Si5C2Ge3 (space group Cm), (010) surface, 5.3 Å film
functional: GGA-PBEsol
remark: doubtful: the cell's symmetry or starting geometry may have kept it from a lower structure
work function φ: 5.0 eV